DFT results

Compound; System; Theory; Remark; Result
Sc diffusion along the Σ5 (310)[001] symmetric tilt grain boundary in fcc Rh; -; GGA-PBEsol; the same calculation in r2SCAN missed its lab check; "migration barrier of the Sc_Rh–V_Rh complex in the [001] direction 1.67 eV; migration barrier of the Sc_Rh–V_Rh complex in the [1-30] direction 1.74 eV"
hydroxylated α-cristobalite SiO₂(101) (single silanols, 4.9 OH/nm²); reaction O-H* + GeH4 → O-GeH3* + H2 (first ligand exchange), periodic cell with a 1.63 nm² cross section; HSE06-D3(BJ)//r2SCAN+rVV10; not checked against measurements; "reactant adsorption energy (negative if bound) -0.27 eV; E_rxn (non-interacting reactants to non-interacting products) -0.19 eV; relative energy of the adsorbed product state before desorption (separated reactants = 0) -0.28 eV; desorption energy of the gas-phase product 0.09 eV"